Computed values

- RhCo2Ni [P4mm, #99], neutral missing Rh atom, supercell size: 32 atoms, reference: pure elements: PBEsol E_form 1.31 eV
- ordered Zr3In0.25Al0.75 [P4/mmm, #123], neutral missing Zr atom (site 3 of 5), supercell size: 32 atoms, reference: pure elements: PBEsol E_form 2.14 eV
- Au2Cu4Sn5Bi [P3m1], neutral Au vacancy (site 1 of 2), 36-atom cell, from the pure elements: r2SCAN+SOC (remark: doubtful: it includes the strain energy of another functional's geometry) E_form 1.09 eV
- Ti2MnFeRh2Al2 [P-4m2, #115], neutral missing Mn atom, supercell size: 32 atoms, reference: pure elements: HSE06 (remark: doubtful: it includes the strain energy of another functional's geometry) E_form -0.99 eV
- Ni3CuAl2 [P4/mmm, #123], neutral missing Ni atom (next to 4 Al, 4 Cu and 6 Ni), supercell size: 24 atoms, reference: pure elements: BLYP (remark: doubtful: it includes the strain energy of another functional's geometry) E_form 0.29 eV
- Ti3TaAl8 [Amm2], neutral Ti vacancy (site 2 of 3), 36-atom cell, from the pure elements: HSE06 (remark: doubtful: it includes the strain energy of another functional's geometry) E_form 2.34 eV
- La2Pt4Al3Si [P-4m2], neutral Pt interstitial, 30-atom cell, from the pure elements: r2SCAN+SOC (remark: doubtful: it includes the strain energy of another functional's geometry) E_form 0.73 eV
- Pd5AuAl6 [P2/m, #10], neutral Au antisite on the Pd site (site 2 of 3), supercell size: 24 atoms, reference: pure elements: MACE-MPA-0 (machine-learned potential) E_form 1.19 eV
- Ca4Bi6O13 [Amm2, #38], neutral Li at an interstitial site, supercell size: 46 atoms, reference: pure elements: PBEsol (remark: doubtful) E_form -0.50 eV
- Pd3Pb2Se2 [R-3m, #166], neutral interstitial Pb, supercell size: 28 atoms, reference: pure elements: r2SCAN+rVV10 E_form 2.05 eV
- Si6Ge5Sn [Pm, #6], neutral missing Ge atom (site 2 of 5), supercell size: 24 atoms, reference: pure elements: optB88-vdW (remark: doubtful: it includes the strain energy of another functional's geometry) E_form 1.23 eV
- ordered Cd0.2Hg0.8Se0.6Te0.4 [Cm, #8], neutral missing Te atom (next to 2 Cd and 2 Hg), supercell size: 30 atoms, reference: pure elements: r2SCAN+D3(BJ) (remark: doubtful: it includes the strain energy of another functional's geometry) E_form 1.68 eV